## hexagonal Zr5Sb3P (space group #193), cell and coordinates from the r²SCAN meta-GGA
HSE06 + Boltzmann transport with a constant mean free path results
remark: not checked against measurements
orbital MR (B ⊥ I, Bλ = 100 T nm, three-axis average): 3.3 %
orbital MR (B ⊥ I, Bλ = 1000 T nm, three-axis average): 83 %
orbital Δρ/ρ (B ∥ I, three-axis average, Bℓ = 100 T nm): 2.0 %
orbital Δρ/ρ (B ∥ I, three-axis average, Bℓ = 1000 T nm): 32 %

## gaseous MnI(CO)3, name: tricarbonyliodomanganese
PBE0-D3(BJ)//ωB97X-D3(BJ) results
remark: not checked against measurements; the double hybrid and the other functionals disagree; a ground state's spin is unsure
vertical IE: 8.93 eV